DFT results

Cs2AgCeI6 (space group Fm-3m) | r²SCAN+U shifted to the HSE06 gap | onset of direct absorption at 10 per μm 5.50 eV | direct absorption at 589 nm 0.00 per μm | efficiency of an ideal solar cell 0.5 μm thick by direct absorption 0.0 %